- Mo2Ru3Si3Ge2 [P2/m, monoclinic], neutral Si monovacancy (next to 2 Ge, 4 Mo, 4 Ru and 4 Si), 30-atom cell, chemical potentials of the pure elements: DFT-r2SCAN defect formation energy 1.7 eV
- CdHgTe2 [I-42d], (110) surface, 11.5 Å film: DFT-HSE06 ionization potential 5.5 eV
- NaSrAs [F-43m, cubic]: MACE-MPA-0 (machine-learned potential) (remark: without LO-TO splitting) top optical phonon 160 cm⁻¹
- ZnGa5O8 [I-4m2, tetragonal], neutral Ga monovacancy (6-fold site), 28 atoms/cell: DFT (LDA) density of states within about 0.4 eV of the Fermi level 0.329 states/eV per atom
- (10-10) MgCu5 surface [R32, rhombohedral], 6.5 Å thin film: DFT-r2SCAN surface energy 1.5 J/m²
- Sc2NiIn2Sn4 [Cmmm], (100) surface, 4.2 Å film: DFT-PBEsol surface energy 1.0 J/m²
- (010) MgAu3Zn4 surface [C2/m, monoclinic], 9.1 Å thin film: DFT-r2SCAN work function 4.2 eV
- Cu2HfSe3 [P2_1/m, monoclinic], neutral antisite Cu on the Hf sublattice, 24-atom cell, chemical potentials of the pure elements: DFT (LDA) (remark: doubtful: it includes the strain energy of another functional's geometry) defect formation energy 4.3 eV
- (11-20) CaPtP surface [P6_3/mmc, hexagonal], 8.0 Å thin film: rev-vdW-DF2 density of states within about 0.2 eV of the Fermi level 0.715 states/eV per atom
- Pd5Cu2Sb [Fmmm, orthorhombic], Ga substituting for Sb, substituted fraction x = 1/4: DFT-HSE06 substitution energy 0.0 eV
- TiNi8 [I4/mmm, tetragonal]: DFT-PBEsol lowest optical phonon at the zone centre (negative if imaginary) 181.7 cm⁻¹
- MgZnTe2, (110) surface slab, roughly 11 angstroms thick: DFT-PBEsol computed band gap 2.1 eV
- La2O [P4/mmm, tetragonal], neutral H in an interstitial position, lanthanum-rich, 24 atoms/cell: MS-B86bl (remark: doubtful: it includes the strain energy of another functional's geometry) defect formation energy -0.6 eV
- Li3Hg2In3SeS7 [P1, triclinic]: SevenNet-0 (machine-learned potential) bulk modulus 35 GPa
- VSn4S3Se7 [P3m1]: HSE06+D3(BJ) density of states within about 0.4 eV of the Fermi level 0.154 states/eV per atom, spin polarisation near the Fermi level 39.37 %, largest spin moment on one atom 1.891 μB
- hardystonite (Ca2ZnSi2O7), Bi substituting for Zn, substituted fraction x = 1/4: DFT-PBEsol computed widest gap near the Fermi level 2.921 eV, computed gap between filled and empty levels 0.725 eV